Calculated properties

Calculations on the band of the symmetric Si-C stretch of CH3 bonded to Si (mixed with the symmetric Si-O stretch of O bonded to two Si; one mode per cell) at the reacting site before the step O-SiMe3* + MoO2Cl2 → O-MoO2Cl* + SiMe3Cl (earlier: SiMe3(NMe2) binds at O-H and loses NMe2 as HNMe2) on OH-terminated α-cristobalite SiO2(101) with 4.9 single Si-OH groups per nm² (cell covering 1.6 square nanometres) with rev-vdW-DF2 (remark: such values missed their lab check in r2SCAN+rVV10; less sure, as it couples to atoms that were held) yield a wave number (harmonic) of 579 cm⁻¹.